crystal & case & theory & remark & ¹¹⁵In nuclear quadrupole coupling constant (C_Q) [MHz] & electric field gradient asymmetry parameter \\
\hline
amorphous InGaZnO4 & In atom (bonded to 6 O; 3.65 Å from the defect) at an O vacancy holding one H (charge -1; as H on metal; the missing O was bonded to 1 In, 1 Ga and 2 Zn; nearest metals Ga at 1.7 Å, Zn at 2.0 Å, Zn at 2.4 Å, In at 3.1 Å and Ga at 3.2 Å) & DFT-r2SCAN & such values missed their lab check, which had only other elements; a learned potential made the glass; it may ionize in a larger cell; metals trap two of the electrons, and in HSE06 such forms are almost never as stable as charge +1 & 183 & 0.66 \\